{"compound": "ZnSr2GeSi2", "space_group": "P63/mmc", "method": "DFT (r2SCAN)", "wavelength (dip in reflectance) [nm]": 450, "reflectance (dip in reflectance) [%]": 35}
{"compound": "SnAuAgLa", "space_group": "F-43m", "method": "DFT (r2SCAN)", "wavelength (dip in reflectance) [nm]": 390, "reflectance (dip in reflectance) [%]": 39}
{"compound": "AlTeS2", "space_group": "R-3m", "method": "DFT (r2SCAN)", "wavelength (dip in reflectance) [nm]": 410, "reflectance (dip in reflectance) [%]": 21}
{"compound": "Sr2Au4Zn2Ga", "space_group": "I4/mmm", "method": "DFT (r2SCAN)", "wavelength (dip in reflectance) [nm]": 500, "reflectance (dip in reflectance) [%]": 48}